Computed values

At the HSE level, P on In's site near the interface of Al2O3 on In-terminated InP(001) (0.9 Å into the InP from interface 1, the upper cation-terminated (001) face of InP against Al2O3, at a site bonded to 2 O + 2 P) (remark: one site in one model; shallow levels aren't counted; includes a wider rearrangement of the stack) shows a stable charge state q at E$_F$ = E$_V$ (InP) of 2 e and a q(E$_F$ = E$_{CBM}$), InP of 0.00 e.